Calculated properties

With rev-vdW-DF2, we obtain for the band of the Si-O stretch of OH bonded to Mo and Si (one mode per cell) at the reacting site before the step O-H* + O-MoCl4* → (O)2MoCl3* + HCl (earlier: MoCl5 binds at O-H and loses Cl as HCl) on amorphous SiO₂ surface with 4.1 OH groups per nm² (1.5 nm² cell) (remark: one small patch, and a learned potential made the glass) a mean length of the stretching bonds of 1.678 Å.
With rev-vdW-DF2, we obtain for the band of the O-C stretch of CH3 bonded to O (mixed with the symmetric Hf-O stretch of O bonded to C and Hf; the higher in wavenumber of 2 such; one mode per cell) at the reacting site after the step Si-H* + Hf(OMe)4 → Si-Hf(OMe)3* + MeOH on Si(100)-(2×1), with one H on each dimer atom (1.2 nm² cell) (remark: the product may have lower forms) a mean length of the stretching bonds of 1.405 Å.
With PBEsol, we obtain for the band of the symmetric N-H stretch of NH2 bonded to Hf (the lower in wavenumber of 2 such; one mode per cell) at the reacting site after the step N-HfCl2(NH2)* + NH3 → N-HfCl(NH2)2* + HCl (earlier: HfCl4 binds at N-H and loses Cl as HCl, then NH3 replaces the grafted group's Cl with NH2, releasing HCl) on β-Si₃N₄(0001) with surface densities of 6.0 nm⁻² for NH₂ and 6.0 nm⁻² for NH (1.5 nm² cell) (remark: the product may have lower forms) a mean length of the stretching bonds of 1.029 Å.
Calculations on the band of the C-H stretch of CH3 bonded to N (the 7th highest in wavenumber of 7 such; one mode per cell) at the reacting site after the step Ta(NMe2)5 → Ta(NMe2)4* + NMe2* on bare Ru(0001) surface (1.0 nm² cell) with PBEsol (remark: another conformer than in r2SCAN+rVV10; the product may have lower forms) yield a mean length of the stretching bonds of 1.155 Å.